Calculated properties

Compound  Case  Theory  Remark  Result
Si_C near the 4H-SiC(1-100)/SiO2 interface  interface 2, depth 0.2 Å into a-SiO2, CN(O) = 1, CN(Si) = 3  r²SCAN  one site in one model; its depth differs with its charge; the same calculation in HSE06 missed its lab check  transition level above valence band of 4H-SiC (+1/0) 0.33 eV
(V_O + 2H) near the interface of 4H-SiC(0001) with overlying Al2O3  0.8 Å into a-Al2O3 from interface 1 (a-Al2O3 on Si-face (0001) 4H-SiC)  HSE  one site in one model; one charge is only metastable; the passivant doesn't stay bonded at the defect; this method missed its lab check  transition level above valence band of 4H-SiC (+4/+2) -0.04 eV; transition level above valence band of 4H-SiC (+3/+2) -0.87 eV